When Pd4S (P-421c) (+1% uniaxial strain along [110]) is calculated with TASK, the computed band gap is 0.00 eV.

We ran DD-RSH-CAM on MgZn2Te3 (C222_1) (cell parameters taken from CdZn2Te3) and found that its computed band gap is 2.75 eV.

When ordered BaCaZn0.5Cd0.5S3 (Amm2) is calculated with DD-r2SCANH+SOC, the computed band gap is 3.85 eV.

We ran r²SCAN on ordered K0.5Rb0.5AlSe2 (Pm) and found that its computed band gap is 3.13 eV.

We ran HSE06 on ordered Rb0.5K0.5O (C2/c) (uniaxially strained by +2.25% along [001], zero transverse strain) and found that its computed band gap is 3.58 eV.

We ran r²SCAN on AuAs (Cmcm) and found that its computed band gap is 0.00 eV.

When GaAl2B2N5 (Imm2) is calculated with HSE06, the computed band gap is 4.03 eV.

We ran HISS on Heusler ZrRu2Sn (biaxial ε_∥ = -0.5%, (001) plane) (remark: doubtful) and found that its computed band gap is 0.80 eV.

When Ba2Mg2P2O (I4/mmm) is calculated with HSE06, the computed band gap is 1.03 eV.

We ran HSE06 on HfGeO4 (I41/a) and found that its computed band gap is 6.18 eV.

We ran HSE06+D3(BJ) on ordered InSe0.25S0.75 (Cm) (biaxially strained by +1% in the (100) plane, cell otherwise fixed) and found that its computed band gap is 1.33 eV.

When B2 ScIr is calculated with HSE06, the computed band gap is 0.00 eV.

We ran HSE06 on As2S2Te (R3m) and found that its computed band gap is 1.23 eV.

We ran HSE06 on CuAuV2O6 (R3) and found that its computed band gap is 1.93 eV.

We ran LDA (VWN) on HfRhPtSi (I-4m2) (on the lattice of HfRhPtAl) and found that its computed band gap is 0.00 eV.

We ran HISS+SOC on ZrSiO4 (Pnc2) (cell parameters taken from TiSiO4) and found that its computed band gap is 6.81 eV. Experiment gives unstrained ZrSiO4 (phase not stated) a band gap of 6.5 eV (approximate).

We ran HSE06 on TiTaC (R3m) and found that its computed band gap is 0.00 eV.

We ran PBEsol on Ga5AlSb6 (P3m1) (remark: doubtful: the gap is so narrow that the bands may be crossed or inverted) and found that its computed band gap is 0.08 eV.

We ran B1WC on Rb2AuCuSe2 (C2/m) and found that its computed band gap is 2.47 eV.

We ran DD-RSH-CAM on GaVO4 (Cmcm) and found that its computed band gap is 6.42 eV.

When Cs2PbCl2At2 (I4/mmm) (at 1.5 GPa) is calculated with BEEF-vdW, the computed band gap is 2.46 eV.

We ran HSE06 on Ba2NF (R-3m) (+2.4% biaxial strain in the (0001) plane) and found that its computed band gap is 1.82 eV.

We ran r2SCAN+SOC on ordered AgInS1.5Se0.5 (C2) and found that its computed band gap is 0.72 eV.

When K2CdSnS4 (C2) is calculated with r2SCAN+D3(BJ), the computed band gap is 2.43 eV. In the lab, K2CdSnS4 (monoclinic) shows a band gap of 2.2 eV.

When NdHI2 (P6_3/mmc) (cell parameters taken from LaHI2) is calculated with rVV10 (remark: doubtful: the run may have ended in a false, metastable or unconverged electronic or spin state), the computed band gap is 0.00 eV.

When ordered ZnSe0.25S0.5Te0.25 (I-4) (biaxial ε_∥ = -2%, (100) plane) is calculated with HLE17, the computed band gap is 2.42 eV.

When ScPt2In (Cmcm) is calculated with HSE06, the computed band gap is 0.00 eV.

When Ba2Sc2P2C (I4/mmm) (cell parameters taken from Ba2Sc2P2O) is calculated with HSE06, the computed band gap is 0.00 eV.

We ran B3LYP on Sc2InN3 (I4/mmm) (biaxial ε_∥ = +1.5%, (001) plane) and found that its computed band gap is 2.08 eV.

We ran PBEsol on Ag2ZnGeS3Te (Cm) and found that its computed band gap is 0.00 eV.

When HfRhNiSn (F-43m) is calculated with HSE06, the computed band gap is 0.00 eV.

We ran HSE06 on Hg2Zn2STe3 (Pm) and found that its computed band gap is 0.28 eV.